Relaxed structures from a DFT study of Ir(EtCp)(chd) adsorbed on Ir(211) precovered with 7.7 NH per nm²

They can include metastable forms and reference structures, such as a clean host or a free molecule. Learned potentials proposed many of the starting structures, and made any amorphous part.

A slab (C13H31Ir121N14), relaxed in rev-vdW-DF2 with the first 60 atoms held:
179
Lattice="13.643 0 0 -2.7286 13.3674 0 0 0 27.5" pbc="T T F"
Ir 6.822 0 6
Ir -0.273 1.337 6
Ir 6.276 2.674 6
Ir -0.819 4.01 6
Ir 5.73 5.347 6
Ir -1.364 6.684 6
Ir 5.184 8.02 6
Ir -1.91 9.357 6
Ir 4.639 10.694 6
Ir -2.456 12.031 6
Ir 2.183 0.446 6.788
Ir 8.732 1.782 6.788
Ir 1.637 3.119 6.788
Ir 8.186 4.456 6.788
Ir 1.091 5.792 6.788
Ir 7.64 7.129 6.788
Ir 0.546 8.466 6.788
Ir 7.094 9.803 6.788
Ir 0 11.139 6.788
Ir 6.549 12.476 6.788
Ir 11.187 0.891 7.575
Ir 4.093 2.228 7.575
Ir 10.642 3.565 7.575
Ir 3.547 4.901 7.575
Ir 10.096 6.238 7.575
Ir 3.002 7.575 7.575
Ir 9.55 8.912 7.575
Ir 2.456 10.248 7.575
Ir 9.004 11.585 7.575
Ir 1.91 12.922 7.575
Ir 0 0 8.363
Ir 6.549 1.337 8.363
Ir -0.546 2.674 8.363
Ir 6.003 4.01 8.363
Ir -1.091 5.347 8.363
Ir 5.457 6.684 8.363
Ir -1.637 8.02 8.363
Ir 4.912 9.357 8.363
Ir -2.183 10.694 8.363
Ir 4.366 12.031 8.363
Ir 9.004 0.446 9.151
Ir 1.91 1.782 9.151
Ir 8.459 3.119 9.151
Ir 1.364 4.456 9.151
Ir 7.913 5.792 9.151
Ir 0.819 7.129 9.151
Ir 7.367 8.466 9.151
Ir 0.273 9.803 9.151
Ir 6.822 11.139 9.151
Ir -0.273 12.476 9.151
Ir 4.366 0.891 9.938
Ir 10.914 2.228 9.938
Ir 3.82 3.565 9.938
Ir 10.369 4.901 9.938
Ir 3.274 6.238 9.938
Ir 9.823 7.575 9.938
Ir 2.729 8.912 9.938
Ir 9.277 10.248 9.938
Ir 2.183 11.585 9.938
Ir 8.732 12.922 9.938
Ir 13.365 1.338 10.715
Ir 6.268 2.663 10.711
Ir 12.813 4.012 10.708
Ir 5.708 5.339 10.705
Ir 12.273 6.682 10.706
Ir 5.181 8.012 10.694
Ir 11.706 9.365 10.716
Ir 4.616 10.686 10.718
Ir 11.177 12.02 10.731
Ir 4.076 13.366 10.712
Ir 8.172 4.457 11.438
Ir 2.154 0.433 11.5
Ir 8.738 1.782 11.456
Ir 1.636 3.118 11.474
Ir 1.079 5.794 11.473
Ir 7.618 7.124 11.475
Ir 0.537 8.473 11.491
Ir 7.088 9.799 11.464
Ir 0.004 11.138 11.486
Ir 6.532 12.481 11.503
Ir 11.187 0.903 12.237
Ir 4.097 2.242 12.255
Ir 10.612 3.565 12.305
Ir 3.509 4.903 12.331
Ir 10.092 6.247 12.306
Ir 3.017 7.579 12.27
Ir 9.549 8.901 12.327
Ir 2.461 10.263 12.338
Ir 8.993 11.561 12.305
Ir 1.916 12.916 12.294
Ir 11.967 8.021 13.04
Ir 6.486 1.309 13.083
Ir 13.024 2.641 13.109
Ir 5.943 4.027 13.137
Ir 12.495 5.364 13.118
Ir 5.439 6.72 13.056
Ir 4.907 9.356 13.097
Ir 4.38 12.004 13.103
Ir 11.409 10.651 13.159
Ir -2.715 13.338 13.172
Ir 7.889 5.806 13.771
Ir 7.353 8.419 13.81
Ir 6.78 11.143 13.78
Ir 8.929 0.408 13.929
Ir 1.879 1.777 13.905
Ir 1.37 4.457 13.901
Ir 0.813 7.154 13.889
Ir 0.296 9.801 13.906
Ir -0.246 12.447 13.912
Ir 8.427 3.178 13.955
Ir 4.321 0.899 14.57
Ir 10.833 2.25 14.622
Ir 9.098 10.238 14.647
Ir 8.677 12.924 14.562
Ir 3.883 3.592 14.719
Ir 10.449 4.838 14.711
Ir 3.408 6.162 14.715
Ir 9.721 7.611 14.706
Ir 2.835 8.941 14.712
Ir 2.292 11.601 14.733
N 7.513 1.575 14.763
N 0.476 2.873 14.771
N 7.027 4.347 14.812
N -0.029 5.6 14.784
N -1.127 10.877 14.826
N 10.514 13.23 15.179
N 0.909 8.533 15.342
N 2.48 0.502 15.354
Ir 4.871 10.591 15.485
N 10.12 0.633 15.619
H 10.929 12.385 15.602
H 7.012 1.621 15.667
H 0.048 2.804 15.706
H 6.608 4.185 15.737
H -0.425 5.485 15.726
H -1.404 10.781 15.81
N 4.879 2.312 15.912
N 10.598 6.361 15.881
N 3.677 7.667 15.892
C 7.097 8.241 15.898
N 11.235 3.555 16.07
H 6.471 7.365 16.117
N 3.592 4.855 16.185
H 2.061 0.449 16.292
H 0.498 8.426 16.279
C 8.536 8.113 16.418
C 6.571 9.573 16.41
H 4.474 7.856 16.511
C 7.857 10.376 16.499
H 9.76 0.559 16.579
H 11.714 8.927 16.582
C 2.897 12.572 16.592
H 5.032 13.042 16.649
H 5.393 0.265 16.684
C 8.978 9.508 16.721
H 4.392 2.231 16.822
C 4.31 12.23 16.777
H 10.658 3.442 16.921
H 4.349 4.999 16.877
H 10.55 6.313 16.907
H 7.848 11.387 16.916
C 1.874 11.602 16.871
H 0.869 12.018 17.013
H 8.696 7.356 17.206
H 2.087 9.46 17.171
H 6.241 9.391 17.456
H 10.305 10.954 17.537
C 11.37 9.058 17.621
C 4.644 11.104 17.578
C 10.082 9.881 17.683
C 2.176 10.391 17.745
H 11.221 8.049 18.034
H 5.617 11.136 18.077
H -1.477 9.535 18.216
C 3.57 10.421 18.395
H 1.413 10.342 18.542
H 3.88 9.393 18.653
H 9.666 9.808 18.709
H 3.515 10.968 19.358

A slab (C13H31Ir121N14), relaxed in rev-vdW-DF2 with the first 60 atoms held:
179
Lattice="13.643 0 0 -2.7286 13.3674 0 0 0 27.5" pbc="T T F"
Ir 6.822 0 6
Ir -0.273 1.337 6
Ir 6.276 2.674 6
Ir -0.819 4.01 6
Ir 5.73 5.347 6
Ir -1.364 6.684 6
Ir 5.184 8.02 6
Ir -1.91 9.357 6
Ir 4.639 10.694 6
Ir -2.456 12.031 6
Ir 2.183 0.446 6.788
Ir 8.732 1.782 6.788
Ir 1.637 3.119 6.788
Ir 8.186 4.456 6.788
Ir 1.091 5.792 6.788
Ir 7.64 7.129 6.788
Ir 0.546 8.466 6.788
Ir 7.094 9.803 6.788
Ir 0 11.139 6.788
Ir 6.549 12.476 6.788
Ir 11.187 0.891 7.575
Ir 4.093 2.228 7.575
Ir 10.642 3.565 7.575
Ir 3.547 4.901 7.575
Ir 10.096 6.238 7.575
Ir 3.002 7.575 7.575
Ir 9.55 8.912 7.575
Ir 2.456 10.248 7.575
Ir 9.004 11.585 7.575
Ir 1.91 12.922 7.575
Ir 0 0 8.363
Ir 6.549 1.337 8.363
Ir -0.546 2.674 8.363
Ir 6.003 4.01 8.363
Ir -1.091 5.347 8.363
Ir 5.457 6.684 8.363
Ir -1.637 8.02 8.363
Ir 4.912 9.357 8.363
Ir -2.183 10.694 8.363
Ir 4.366 12.031 8.363
Ir 9.004 0.446 9.151
Ir 1.91 1.782 9.151
Ir 8.459 3.119 9.151
Ir 1.364 4.456 9.151
Ir 7.913 5.792 9.151
Ir 0.819 7.129 9.151
Ir 7.367 8.466 9.151
Ir 0.273 9.803 9.151
Ir 6.822 11.139 9.151
Ir -0.273 12.476 9.151
Ir 4.366 0.891 9.938
Ir 10.914 2.228 9.938
Ir 3.82 3.565 9.938
Ir 10.369 4.901 9.938
Ir 3.274 6.238 9.938
Ir 9.823 7.575 9.938
Ir 2.729 8.912 9.938
Ir 9.277 10.248 9.938
Ir 2.183 11.585 9.938
Ir 8.732 12.922 9.938
Ir 13.364 1.339 10.719
Ir 6.265 2.656 10.705
Ir 12.813 4.016 10.718
Ir 5.711 5.344 10.694
Ir 12.267 6.675 10.717
Ir 5.179 8.012 10.7
Ir 11.707 9.364 10.715
Ir 4.619 10.685 10.719
Ir 11.176 12.021 10.731
Ir 4.074 13.362 10.714
Ir 2.15 0.429 11.498
Ir 8.738 1.783 11.46
Ir 1.64 3.121 11.475
Ir 8.161 4.454 11.474
Ir 1.098 5.8 11.458
Ir 7.62 7.116 11.482
Ir 0.54 8.471 11.49
Ir 7.091 9.792 11.466
Ir 0.002 11.137 11.485
Ir 6.53 12.487 11.506
Ir 11.184 0.906 12.241
Ir 4.089 2.235 12.245
Ir 10.642 3.569 12.289
Ir 3.5 4.902 12.331
Ir 10.104 6.249 12.293
Ir 3.019 7.573 12.276
Ir 9.549 8.901 12.326
Ir 2.461 10.259 12.336
Ir 8.994 11.562 12.308
Ir 1.918 12.914 12.295
Ir 5.959 4.03 13.034
Ir 11.973 8.02 13.039
Ir 6.49 1.324 13.078
Ir 13.028 2.647 13.118
Ir 12.485 5.355 13.141
Ir 5.46 6.687 13.069
Ir 4.907 9.352 13.091
Ir 4.377 11.998 13.101
Ir 11.41 10.649 13.157
Ir -2.715 13.337 13.174
Ir 7.837 5.784 13.819
Ir 7.355 8.409 13.807
Ir 6.777 11.146 13.78
Ir 1.89 1.778 13.897
Ir 8.377 3.156 13.884
Ir 1.377 4.467 13.913
Ir 0.813 7.132 13.888
Ir 0.295 9.793 13.9
Ir -0.244 12.447 13.915
Ir 8.905 0.427 13.952
Ir 4.318 0.909 14.561
Ir 10.838 2.22 14.625
Ir 9.091 10.24 14.645
Ir 8.662 12.93 14.565
Ir 4.046 3.605 14.719
Ir 3.439 6.149 14.719
Ir 9.735 7.631 14.694
Ir 2.83 8.937 14.709
Ir 2.291 11.595 14.732
N 7.469 1.613 14.78
N 0.496 2.873 14.772
Ir 10.378 4.864 14.751
N -0.05 5.592 14.801
N -1.123 10.872 14.823
N 10.507 13.215 15.173
N 8.41 4.572 15.335
N 0.906 8.522 15.334
N 2.482 0.507 15.354
Ir 4.872 10.582 15.483
N 10.099 0.626 15.636
H 10.916 12.368 15.596
H 6.925 1.699 15.663
H 0.066 2.802 15.706
H -0.441 5.499 15.748
H -1.4 10.773 15.806
N 4.931 2.269 15.92
N 10.717 6.449 15.866
N 3.673 7.661 15.886
C 7.107 8.227 15.896
N 11.246 3.543 16.034
H 6.484 7.349 16.118
N 3.81 4.873 16.177
H 2.065 0.46 16.293
H 7.99 4.445 16.265
H 0.495 8.417 16.271
C 8.549 8.108 16.411
C 6.572 9.557 16.406
H 4.445 7.849 16.536
C 7.853 10.367 16.498
H 9.75 0.538 16.599
H 11.725 8.952 16.6
C 2.891 12.555 16.598
H 5.02 13.037 16.638
H 5.383 0.245 16.692
C 8.979 9.506 16.72
H 4.435 2.223 16.827
H 4.623 5.058 16.79
C 4.306 12.22 16.776
H 10.721 3.399 16.916
H 10.544 6.384 16.881
H 7.837 11.377 16.918
C 1.875 11.579 16.874
H 0.866 11.987 17.017
H 8.719 7.35 17.198
H 2.105 9.437 17.17
H 6.238 9.372 17.451
H 10.285 10.968 17.537
C 11.374 9.088 17.636
C 4.65 11.097 17.576
C 10.075 9.893 17.686
C 2.187 10.368 17.745
H 11.239 8.081 18.056
H 5.626 11.132 18.07
H -1.483 9.583 18.229
C 3.581 10.409 18.395
H 1.425 10.311 18.542
H 3.897 9.384 18.657
H 9.653 9.819 18.709
H 3.522 10.959 19.356

A slab (C13H31Ir121N14), relaxed in rev-vdW-DF2 with the first 60 atoms held:
179
Lattice="13.643 0 0 -2.7286 13.3674 0 0 0 27.5" pbc="T T F"
Ir 6.822 0 6
Ir -0.273 1.337 6
Ir 6.276 2.674 6
Ir -0.819 4.01 6
Ir 5.73 5.347 6
Ir -1.364 6.684 6
Ir 5.184 8.02 6
Ir -1.91 9.357 6
Ir 4.639 10.694 6
Ir -2.456 12.031 6
Ir 2.183 0.446 6.788
Ir 8.732 1.782 6.788
Ir 1.637 3.119 6.788
Ir 8.186 4.456 6.788
Ir 1.091 5.792 6.788
Ir 7.64 7.129 6.788
Ir 0.546 8.466 6.788
Ir 7.094 9.803 6.788
Ir 0 11.139 6.788
Ir 6.549 12.476 6.788
Ir 11.187 0.891 7.575
Ir 4.093 2.228 7.575
Ir 10.642 3.565 7.575
Ir 3.547 4.901 7.575
Ir 10.096 6.238 7.575
Ir 3.002 7.575 7.575
Ir 9.55 8.912 7.575
Ir 2.456 10.248 7.575
Ir 9.004 11.585 7.575
Ir 1.91 12.922 7.575
Ir 0 0 8.363
Ir 6.549 1.337 8.363
Ir -0.546 2.674 8.363
Ir 6.003 4.01 8.363
Ir -1.091 5.347 8.363
Ir 5.457 6.684 8.363
Ir -1.637 8.02 8.363
Ir 4.912 9.357 8.363
Ir -2.183 10.694 8.363
Ir 4.366 12.031 8.363
Ir 9.004 0.446 9.151
Ir 1.91 1.782 9.151
Ir 8.459 3.119 9.151
Ir 1.364 4.456 9.151
Ir 7.913 5.792 9.151
Ir 0.819 7.129 9.151
Ir 7.367 8.466 9.151
Ir 0.273 9.803 9.151
Ir 6.822 11.139 9.151
Ir -0.273 12.476 9.151
Ir 4.366 0.891 9.938
Ir 10.914 2.228 9.938
Ir 3.82 3.565 9.938
Ir 10.369 4.901 9.938
Ir 3.274 6.238 9.938
Ir 9.823 7.575 9.938
Ir 2.729 8.912 9.938
Ir 9.277 10.248 9.938
Ir 2.183 11.585 9.938
Ir 8.732 12.922 9.938
Ir 6.805 -0.001 10.711
Ir 13.363 1.341 10.716
Ir 6.269 2.663 10.709
Ir 12.815 4.014 10.71
Ir 5.711 5.343 10.698
Ir 12.273 6.683 10.706
Ir 5.179 8.022 10.701
Ir 11.705 9.365 10.713
Ir 4.618 10.687 10.72
Ir 11.173 12.024 10.73
Ir 8.171 4.458 11.441
Ir 2.151 0.438 11.502
Ir 8.738 1.785 11.46
Ir 1.636 3.118 11.478
Ir 1.08 5.798 11.481
Ir 7.617 7.13 11.475
Ir 0.534 8.47 11.49
Ir 7.083 9.804 11.476
Ir 0.002 11.139 11.482
Ir 6.516 12.483 11.518
Ir 11.188 0.909 12.236
Ir 4.096 2.241 12.253
Ir 10.611 3.567 12.308
Ir 3.51 4.894 12.331
Ir 10.103 6.251 12.303
Ir 3.019 7.573 12.267
Ir 9.545 8.902 12.321
Ir 2.459 10.238 12.298
Ir 8.992 11.573 12.297
Ir 1.917 12.909 12.287
Ir 5.447 6.725 13.043
Ir 11.969 8.028 13.041
Ir 6.488 1.314 13.077
Ir 13.032 2.652 13.114
Ir 5.956 4.032 13.115
Ir 12.499 5.362 13.117
Ir 11.405 10.657 13.147
Ir 4.37 11.99 13.124
Ir 4.9 9.355 13.156
Ir -2.721 13.347 13.176
Ir 7.897 5.825 13.768
Ir 7.349 8.43 13.818
Ir 6.767 11.152 13.798
Ir 8.908 0.414 13.948
Ir 1.89 1.782 13.91
Ir 0.815 7.163 13.891
Ir 0.289 9.813 13.902
Ir -0.259 12.445 13.904
Ir 8.421 3.202 13.981
Ir 1.402 4.462 13.966
Ir 4.322 0.858 14.56
Ir 10.827 2.253 14.624
Ir 9.116 10.253 14.617
Ir 8.668 12.942 14.55
Ir 3.937 3.57 14.73
Ir 10.452 4.843 14.712
Ir 3.459 6.133 14.707
Ir 9.715 7.621 14.711
Ir 2.788 8.943 14.693
Ir 2.297 11.632 14.667
N 7.494 1.604 14.769
N 0.478 2.87 14.78
N 7.011 4.394 14.802
N -0.029 5.605 14.783
N -1.142 10.879 14.819
N 10.507 13.244 15.182
N 2.481 0.49 15.352
N 0.873 8.544 15.351
N 10.108 0.64 15.624
H 6.95 1.674 15.649
Ir 4.763 10.585 15.572
H 10.916 12.394 15.6
H 0.036 2.784 15.708
H 6.494 4.391 15.699
H -0.445 5.504 15.718
H -1.43 10.779 15.798
N 4.844 2.211 15.919
N 10.567 6.361 15.891
N 3.566 7.625 15.889
C 7.095 8.317 15.916
N 11.26 3.561 16.062
N 4.381 4.991 16.061
H 6.446 7.464 16.158
H 2.082 0.424 16.298
H 0.459 8.442 16.287
C 8.537 8.166 16.421
C 6.619 9.676 16.405
C 7.919 10.453 16.449
H 4.338 7.797 16.543
H 4.435 13.268 16.537
H 9.743 0.562 16.582
H 11.738 8.901 16.599
C 9.014 9.555 16.698
C 2.507 12.205 16.721
C 3.977 12.316 16.811
H 2.052 13.198 16.828
H 4.414 2.131 16.855
H 10.686 3.451 16.916
H 3.827 4.939 16.933
H 10.509 6.312 16.917
H 7.933 11.462 16.869
H 8.691 7.415 17.216
H 2.23 9.133 17.379
H 6.356 9.551 17.476
H 10.377 10.976 17.502
H 0.829 11.064 17.486
C 11.38 9.05 17.631
C 4.749 11.384 17.556
C 10.118 9.914 17.664
C 4.127 10.09 17.652
C 1.882 11.267 17.748
H 5.741 11.621 17.945
H 11.19 8.05 18.047
C 2.653 9.962 17.961
H 4.723 9.286 18.096
H -1.463 9.506 18.236
H 9.691 9.871 18.687
H 1.858 11.82 18.708
H 2.567 9.658 19.023

A slab (C13H31Ir121N14), relaxed in rev-vdW-DF2 with the first 60 atoms held:
179
Lattice="13.643 0 0 -2.7286 13.3674 0 0 0 27.5" pbc="T T F"
Ir 6.822 0 6
Ir -0.273 1.337 6
Ir 6.276 2.674 6
Ir -0.819 4.01 6
Ir 5.73 5.347 6
Ir -1.364 6.684 6
Ir 5.184 8.02 6
Ir -1.91 9.357 6
Ir 4.639 10.694 6
Ir -2.456 12.031 6
Ir 2.183 0.446 6.788
Ir 8.732 1.782 6.788
Ir 1.637 3.119 6.788
Ir 8.186 4.456 6.788
Ir 1.091 5.792 6.788
Ir 7.64 7.129 6.788
Ir 0.546 8.466 6.788
Ir 7.094 9.803 6.788
Ir 0 11.139 6.788
Ir 6.549 12.476 6.788
Ir 11.187 0.891 7.575
Ir 4.093 2.228 7.575
Ir 10.642 3.565 7.575
Ir 3.547 4.901 7.575
Ir 10.096 6.238 7.575
Ir 3.002 7.575 7.575
Ir 9.55 8.912 7.575
Ir 2.456 10.248 7.575
Ir 9.004 11.585 7.575
Ir 1.91 12.922 7.575
Ir 0 0 8.363
Ir 6.549 1.337 8.363
Ir -0.546 2.674 8.363
Ir 6.003 4.01 8.363
Ir -1.091 5.347 8.363
Ir 5.457 6.684 8.363
Ir -1.637 8.02 8.363
Ir 4.912 9.357 8.363
Ir -2.183 10.694 8.363
Ir 4.366 12.031 8.363
Ir 9.004 0.446 9.151
Ir 1.91 1.782 9.151
Ir 8.459 3.119 9.151
Ir 1.364 4.456 9.151
Ir 7.913 5.792 9.151
Ir 0.819 7.129 9.151
Ir 7.367 8.466 9.151
Ir 0.273 9.803 9.151
Ir 6.822 11.139 9.151
Ir -0.273 12.476 9.151
Ir 4.366 0.891 9.938
Ir 10.914 2.228 9.938
Ir 3.82 3.565 9.938
Ir 10.369 4.901 9.938
Ir 3.274 6.238 9.938
Ir 9.823 7.575 9.938
Ir 2.729 8.912 9.938
Ir 9.277 10.248 9.938
Ir 2.183 11.585 9.938
Ir 8.732 12.922 9.938
Ir 6.804 0 10.691
Ir 13.348 1.341 10.706
Ir 6.259 2.669 10.713
Ir 12.812 4.009 10.724
Ir 5.713 5.344 10.71
Ir 12.266 6.676 10.707
Ir 5.173 8.012 10.707
Ir 11.716 9.361 10.704
Ir 4.611 10.691 10.716
Ir 11.176 12.026 10.713
Ir 8.176 4.452 11.435
Ir 7.072 9.802 11.448
Ir -0.001 11.134 11.445
Ir 2.16 0.436 11.494
Ir 8.704 1.779 11.511
Ir 1.631 3.122 11.456
Ir 1.08 5.787 11.466
Ir 7.615 7.15 11.54
Ir 0.513 8.465 11.484
Ir 6.52 12.476 11.495
Ir 11.203 0.897 12.254
Ir 4.085 2.234 12.27
Ir 10.629 3.563 12.316
Ir 3.516 4.896 12.341
Ir 10.097 6.241 12.296
Ir 2.988 7.571 12.305
Ir 9.571 8.92 12.266
Ir 2.448 10.223 12.296
Ir 9.002 11.587 12.292
Ir 1.91 12.925 12.273
Ir 13.607 -0.001 13.071
Ir 6.545 1.296 13.09
Ir 12.495 5.355 13.149
Ir 5.441 6.676 13.06
Ir 11.985 8.039 13.076
Ir 4.848 9.336 13.134
Ir 4.345 12.07 13.084
Ir 13.036 2.642 13.17
Ir 5.954 3.983 13.155
Ir 11.402 10.7 13.176
Ir 8.966 0.417 13.836
Ir 1.891 1.763 13.809
Ir 8.407 3.12 13.828
Ir 7.888 5.751 13.808
Ir 0.808 7.163 13.796
Ir 0.258 9.778 13.826
Ir 6.761 11.125 13.798
Ir -0.236 12.512 13.844
Ir 1.375 4.46 13.998
Ir 7.364 8.381 13.969
Ir 4.353 0.82 14.606
Ir 10.826 2.204 14.635
Ir 9.843 7.558 14.635
Ir 2.226 11.683 14.61
Ir 3.844 3.563 14.715
Ir 10.427 4.856 14.741
Ir 3.443 6.17 14.741
Ir 2.667 8.907 14.712
Ir 9.275 10.258 14.683
Ir 8.719 12.918 14.656
N 0.534 2.809 14.828
N 7.057 4.243 14.832
N -0.026 5.675 14.812
N 5.953 9.573 14.777
N -1.055 10.945 14.805
N 10.018 0.631 15.586
H 6.571 4.266 15.741
H -0.449 5.614 15.745
N 8.526 8.672 15.65
H 5.604 9.477 15.737
H 0.124 2.723 15.766
H -1.429 10.898 15.76
N 2.779 10.462 15.931
N 4.373 2.138 15.955
N 10.439 6.336 15.997
N 3.359 7.629 15.976
N 9.239 11.655 16.038
N 11.003 3.508 16.098
N 4.296 4.96 16.087
H 9.686 0.577 16.555
H 8.214 8.577 16.625
H 6.142 11.628 16.685
H 3.32 10.583 16.797
H 7.152 1.634 16.872
H 4.789 2.25 16.886
H 10.41 3.396 16.934
H 3.704 4.872 16.932
H 3.733 7.718 16.927
H 8.757 11.561 16.944
H 10.226 6.316 17.002
H 2.686 13.173 17.316
H 7.813 3.13 17.572
H 4.892 9.586 17.597
C 6.196 11.315 17.733
C 7.606 2.068 17.777
H 8.568 1.561 17.946
C 5.552 10.136 18.281
C 2.886 12.986 18.373
H 7.293 13.076 18.543
H 2.009 10.937 18.644
H 7.068 8.653 18.722
C 6.824 12.112 18.754
H 5.825 2.543 18.917
C 6.724 1.906 19.018
C 2.542 11.783 19.072
Ir 4.748 11.918 19.165
C 6.271 0.501 19.29
C 6.3 9.245 19.259
H 5.598 8.513 19.69
H 7.257 2.286 19.905
C 6.649 11.576 20.088
H 8.029 9.945 20.415
C 6.937 10.109 20.36
C 2.968 11.905 20.44
C 3.612 13.19 20.556
H 6.916 12.253 20.906
H 2.8 11.188 21.238
H 6.53 9.841 21.347
H 6.774 0.237 21.463
